V_O + N near the interface of a-HfO₂ on a-In₂O₃ (in the amorphous HfO₂, 1.0 Å away from interface 1) was studied in HSE06 (remark: one site in one model; a lower structure may be missing; the defect moves or rebonds away from this site; includes a wider rearrangement of the stack; not checked against measurements), where its passivation reaction energy (negative if exothermic) exchanging atoms with N2 molecules (Fermi level at mid-gap of amorphous In2O3) equals 0.45 eV and its passivation reaction energy (negative if exothermic) from NH3, releasing 3/2 H2 (Fermi level at mid-gap of amorphous In2O3) equals 1.56 eV.

V_O+N near the a-Al₂O₃/ZnO(11-20) interface (0.5 angstroms inside the ZnO from interface 1) was studied in r²SCAN (remark: one site in one model; not checked against measurements), where its passivation reaction energy (negative if exothermic) exchanging atoms with N2 molecules (Fermi level at mid-gap of ZnO) equals 0.79 eV and its passivation reaction energy (negative if exothermic) from NH3, releasing 3/2 H2 (Fermi level at mid-gap of ZnO) equals 1.78 eV.

V_O + N near the interface of a-SiO₂ on a-InGaZnO₄ (in the amorphous InGaZnO₄, 3.1 Å away from interface 2) was studied in HISS (remark: one site in one model; a lower structure may be missing; the passivant doesn't stay bonded at the defect; includes a wider rearrangement of the stack; an unsure charge correction; its depth differs with its charge; not checked against measurements), where its passivation reaction energy (negative if exothermic) exchanging atoms with N2 molecules (Fermi level at mid-gap of amorphous InGaZnO4) equals -0.03 eV and its passivation reaction energy (negative if exothermic) from NH3, releasing 3/2 H2 (Fermi level at mid-gap of amorphous InGaZnO4) equals 1.20 eV.

an As vacancy with added N near the interface of Al2O3 on cation-terminated In0.5Ga0.5As(001) (2.0 Å into the In0.5Ga0.5As from interface 1, the upper cation-terminated (001) face of In0.5Ga0.5As against Al2O3) was studied in HISS (remark: one site in one model; includes a wider rearrangement of the stack; not checked against measurements), where its passivation reaction energy (negative if exothermic) exchanging atoms with N2 molecules (Fermi level at mid-gap of In0.5Ga0.5As) equals -0.14 eV and its passivation reaction energy (negative if exothermic) from NH3, releasing 3/2 H2 (Fermi level at mid-gap of In0.5Ga0.5As) equals 1.09 eV.